Simulation summary

[r2SCAN+rVV10] ordered TlI0.5Br0.5 (P4/mmm, #123): formation energy from the elements = -0.83 eV atom⁻¹
[r2SCAN+rVV10] K2PtAs2 (Cmmm): formation energy from the elements = -0.53 eV atom⁻¹
[r2SCAN+rVV10] ThP2 (Pnma, #62): formation energy from the elements = -1.25 eV atom⁻¹
[r2SCAN+U] NaLi2CoF6 (R3, #146): formation energy from the elements = -2.74 eV atom⁻¹
[DFT-PBEsol] DyIr2Ga3 (P6/mmm, #191): formation energy from the elements = -0.60 eV atom⁻¹
[DFT-r2SCAN] MgNi4Be3 (P4/mmm, #123): formation energy from the elements = -0.35 eV atom⁻¹
[DFT-r2SCAN] ordered Na0.5Li0.5N3 (P3m1, #156): formation energy from the elements = -0.11 eV atom⁻¹
[DFT-r2SCAN] BaMg4Ge3 (P4/mmm, #123): formation energy from the elements = -0.49 eV atom⁻¹